Crystal, Space group, Functional, Formation energy per atom [eV atom⁻¹]
Ag₄BaSn, F4̄3m, PET-OMat-S (machine-learned potential), -0.2
HfS₃Se₃TiZr, Cm, rev-vdW-DF2, -1.5